Simulation summary

Formula	Symmetry	Method	Rise of the phonon-limited resistivity with temperature at 300 K in r2SCAN, with any correction for spin-orbit coupling [% per K]
Mo4P3Te2	R-3m	Ziman's formula (on r2SCAN's electron-phonon coupling, with PBEsol's spin-orbit correction)	0.386